First-principles data

compound; case; functional; remark; EB(O 1s) (adsorbate-free surface E_vac = 0, calibrated to one experimental line) [eV]; O 1s CLS relative to the substrate component [eV]; initial-state component of the O 1s binding energy shift with respect to the substrate line [eV]; final-state contribution to the O 1s core-level shift relative to the substrate peak [eV]
ZrO2(-111) (monoclinic, clean surface); "surface O atom (bonded to 2 Zr, and to Si of the adsorbate; 0.2 Å above the adsorbate-free surface's top heavy atom) beside reacted SiH3Cl (split into SiH3 (on O) and Cl (on Zr)), at a coverage of 0.75/nm²"; r2SCAN ΔSCF on r2SCAN+rVV10 geometries; "its lab check passed, but had no case like this; other products may be lower"; 536.20; 1.05; 0.27; 0.78